{"compound": "interstitial O in amorphous In-Zn oxide (In:Zn = 2:1)", "system": "at a site where it rests at charge 0 as a peroxide ion, with O bonded to In at 2.26 Å, In at 2.31 Å, In at 2.34 Å, and O bonded to In at 2.22 Å, In at 2.33 Å, Zn at 2.47 Å", "method": "HSE06", "remark": "a learned potential made the glass; not checked against measurements, and a related check on crystals missed; a single hole may be bound too weakly; one site in one model", "transition level below conduction band (0/-1) [eV]": 0.21, "transition level below conduction band (-1/-2) [eV]": 1.04, "transition level above valence band (0/-1) [eV]": 1.76, "transition level above valence band (-1/-2) [eV]": 0.93}
{"compound": "amorphous In-Ga-Zn-O (In:Ga:Zn = 1:4:1)", "system": "O atom (neighbours Ga at 1.89 Å (which has 4 O), Ga at 1.98 Å (4 O), In at 2.15 Å (5 O), In at 2.39 Å (6 O); 2.85 Å from the defect) at an O vacancy (charge +1; the missing O was bonded to 1 In, 2 Ga and 1 Zn; nearest metals Ga at 1.8 Å, In at 2.3 Å, Zn at 2.7 Å, Ga at 2.8 Å and Zn at 3.2 Å)", "method": "r2SCAN", "remark": "a learned potential made the glass; this form is never the stable one in HSE06", "net s spin on the atom (in its PAW sphere) [electrons]": 0.010, "net p spin on the atom (in its PAW sphere) [electrons]": 0.064}
{"compound": "HfO2 with the monoclinic P21/c structure and dual cation substitution by La (9.38%) and P (9.38%)", "system": "stress-free, one quasi-random Hf26La3P3O64 cell", "method": "r2SCAN", "mean static permittivity (at fixed strain)": 20.7, "lowest principal static permittivity (at fixed strain)": 17.3, "middle principal static permittivity (at fixed strain)": 20.9, "highest principal static permittivity (at fixed strain)": 23.9}
{"compound": "amorphous SiO2 between TaN(001) electrodes with 4.0 more O per nm²", "system": "N atom (bonded to 6 Ta at 1.98 to 2.79 Å; 1.6 Å into the electrode from the electrode's outer plane) in a stack", "method": "PBEsol ΔSCF on r²SCAN geometries", "remark": "atoms' shifts narrowly missed their lab check; one small model of the interface", "core-level N 1s binding energy (from the Fermi level, calibrated to one measured line) [eV]": 397.85, "core-level N 1s binding-energy shift (relative to the mean line inside the electrode) [eV]": -0.47, "initial-state part of the N 1s shift (relative to the mean line inside the electrode) [eV]": -0.62, "final-state (screening) part of the N 1s shift (relative to the mean line inside the electrode) [eV]": 0.15}
{"compound": "bare molybdenum(110)", "system": "reaction [C4H7O]* + Mo(PhEt)2 → [C4H7O]Mo(PhEt)* + PhEt (Mo(PhEt)2 = bis(ethylbenzene)molybdenum) at a full inhibitor layer of butanal (bound by butanal → C4H7O* + ½ H2; 5.9 per nm²), 1.54 nm² cell, gas at 10 Pa", "method": "transition-state theory on optB88-vdW//r²SCAN+rVV10", "remark": "not checked against measurements; a higher saddle may lie on the way; a product has no bond to the surface, and might desorb; from a constrained structure, not a true saddle; the separated products may be too high; the true top may be higher; with estimated vibrations", "log10 of the net rate per site in s⁻¹, ignoring competing reactions (150 °C)": -27.3, "log10 of the net rate per site in s⁻¹, ignoring competing reactions (250 °C)": -22.5, "log10 of the net rate per site in s⁻¹, ignoring competing reactions (350 °C)": -19.2}
{"compound": "*SiH2CH3 → *CH3 + *SiH2 on the Si-terminated (10-12) facet of TaSi2", "method": "rev-vdW-DF2", "remark": "this method missed its lab check", "activation barrier from the adsorbed reactant [eV]": 1.06}
{"compound": "SiBrN(CH3)2* → N(CH3)2* + SiBr* on hex. MoSi2(10-11) (Si-term.)", "method": "r²SCAN+rVV10//rev-vdW-DF2", "remark": "the same calculation in rev-vdW-DF2 missed its lab check; the saddle has no imaginary mode on a rigid slab; the surface itself rearranges", "activation barrier from the adsorbed reactant [eV]": 0.46}
{"compound": "CHF3 adsorbed on Si(100)-(2×1), with one OH and one H on each dimer, and every OH on the same side of the row", "system": "coverage 0.85 per nm², intact", "method": "HSE06-D3//r²SCAN+rVV10", "remark": "not checked against measurements", "adsorption energy (negative if bound) [eV]": -0.23}
{"compound": "diamond-cubic Ge", "space_group": "Fd-3m", "system": "O on Ge's site, in its lowest form at each charge", "observed": "Ge (Fd-3m): defect level above the valence band = 0.3 eV (for O, acceptor (0/-), substitutional)", "method": "HSE06", "transition level above valence band (0/-1) [eV]": 0.32, "pressure coefficient of the transition level's height above the valence band (0/-1) [meV/GPa]": 20, "pressure coefficient of the transition level's depth below the conduction band (0/-1) [meV/GPa]": 31}
{"compound": "α-quartz SiO2", "system": "Sn-N pair (Sn_Si–N_O), charge -1, C1 symmetry, atom: the defect's N, with 1 Si and 1 Sn as neighbours", "method": "PBEsol at r²SCAN's lattice", "single-atom (Einstein) wavenumber (stiffest axis, with all other atoms held) [cm-1]": 964}
{"compound": "Pt-In compound Pt3In7", "space_group": "Im-3m, no. 229", "system": "r2SCAN structure", "method": "PBEsol + Boltzmann transport with a constant mean free path", "remark": "the same calculation in r2SCAN missed its lab check; the mean Hall coefficient's sign depends on the scattering that is assumed", "ordinary weak-field Hall coefficient at 295 K (negative if electron-like) [×10⁻¹⁰ m³/C]": 2.72}
{"compound": "InGaZnO4 in the amorphous state", "system": "O atom (bonded to 2 In, 1 Ga and 1 Zn; 3.29 Å from the defect) at interstitial H (charge -1; as H on metal; nearest metals In at 1.8 Å, In at 1.9 Å, Ga at 3.1 Å, Ga at 3.2 Å and Zn at 3.4 Å)", "method": "r2SCAN", "remark": "such values missed their lab check; a learned potential made the glass; usually not the lowest form at this charge; includes a lasting rearrangement of the glass", "quadrupole coupling C_Q of ¹⁷O [MHz]": 1.99, "field-gradient asymmetry η": 0.70}
{"compound": "tetragonal P42/nmc ZrO2 with Dy substituting 12.5% of the cation sites and charge-compensating vacancies on 3.12% of the O sites", "system": "stress-free, one quasi-random Zr28Dy4O62 cell", "method": "LDA", "remark": "the same calculation in r2SCAN+rVV10 missed its lab check", "mean static permittivity (at fixed strain)": 32.9, "lowest principal static permittivity (at fixed strain)": 27.0, "middle principal static permittivity (at fixed strain)": 34.8, "highest principal static permittivity (at fixed strain)": 36.8}
{"compound": "m-HfO2", "system": "substitutional As on the O site (As_O), charge +2, spin 1/2, on the O site with 3 Hf at a mean 2.08 Å, about C1 symmetry, nucleus: O with 1 As at 1.91 Å and 3 Hf at 2.19 to 2.21 Å, 1.91 Å from the atom with the most spin", "method": "HSE06", "remark": "this charge is never the stable one", "principal ¹⁷O hyperfine value (smallest in size) [MHz]": -10.1, "principal ¹⁷O hyperfine value (middle in size) [MHz]": -12.4, "principal ¹⁷O hyperfine value (largest in size) [MHz]": -42.8, "core-polarization part of the isotropic ¹⁷O hyperfine coupling [MHz]": 7.29}
{"compound": "H added to a threefold-coordinated C atom (bonded to three Si) near the 4H-SiC(0001)–Al2O3 interface", "system": "1.1 Å into the 4H-SiC from interface 2, the C face, (000-1), of 4H-SiC against Al2O3", "method": "r2SCAN", "remark": "one site in one model; a lower structure may be missing; the same calculation in HSE06 missed its lab check", "binding energy (positive if bound) relative to interstitial H 4.8 Å into the 4H-SiC (Fermi level at the VBM of 4H-SiC) [eV]": 2.84, "binding energy (positive if bound) relative to interstitial H 4.8 Å into the 4H-SiC (Fermi level at mid-gap of 4H-SiC) [eV]": 3.77, "binding energy (positive if bound) relative to interstitial H 4.8 Å into the 4H-SiC (Fermi level at the CBM of 4H-SiC) [eV]": 1.28}
{"compound": "AlMeCl2 adsorbed on bare α-Al2O3(0001)", "system": "coverage 0.73 per nm², intact", "method": "RPBE-D3//r²SCAN+rVV10", "remark": "not checked against measurements; counts from the monomer, though the vapour can be largely dimers", "adsorption energy (negative if bound) [eV]": -4.43}